r²SCAN gives Al3Ga4Ag in C2/m a PDOS(EF) of silver 4d orbitals per eV per atom of Ag of 0.073, a PDOS(EF) of gallium 4s orbitals per eV per atom of Ga of 0.10, a PDOS(EF) of gallium 4p orbitals per eV per atom of Ga of 0.25 and a PDOS(EF) of aluminum 3p orbitals per eV per atom of Al of 0.22. r²SCAN+rVV10 gives C15H13N5O2 in Pc a DOS effective mass md* of the conduction band of 5.0 mₑ, a conduction band effective density of states Nc at 300 K of 2.8e+20 cm⁻³, a spacing of the two lowest CBs of 0.00 eV, a hole effective mass mh* of 4.7 mₑ, a DOS effective mass m*_DOS (holes) of 6.0 mₑ and a Nv at 300 K of 3.7e+20 cm⁻³. r²SCAN gives HoPtF7 in P21/c an effective hole mass along a direction tilted 12° from the normal to the b–c plane of 4.8 mₑ, a mh* along b of 9.3 mₑ and a hole effective mass at 12° from the c axis of 12 mₑ. r²SCAN+rVV10 gives Rb4AtBr3 in Cmmm a m*h,∥c of 0.77 mₑ and a hole effective mass along the a axis of 40 mₑ.